Task: estimate the r²SCAN result for cubic CaMg in Pm-3m (spin-orbit: if heavy).
Answer: r2SCAN resistivity of a square wire of width 8 nm at room temperature, including any spin-orbit correction 16.8 μΩ·cm and phonon-limited resistivity–density product at room temperature 14.5 μΩ cm g/cm³